Formula  System  Theory  Mean length of the stretching bonds [Å]  Cartesian force constant between the bond's two atoms (along the bond) [eV/Å²]
(101) surface of α-cristobalite SiO2 with 4.9 Q³ silanols/nm²  band of the O-H stretch of OH bonded to Hf (the highest in wavenumber of 3 such; one mode per cell) at the reacting site before the step Hf-O-H* + AlMe3 → Hf-O-AlMe2* + CH4 (earlier: HfCl4 binds at O-H and loses Cl as HCl, then H2O replaces the grafted group's Cl with OH, releasing HCl (three times)), 1.6 nm² cell  r2SCAN+rVV10  0.954  53.3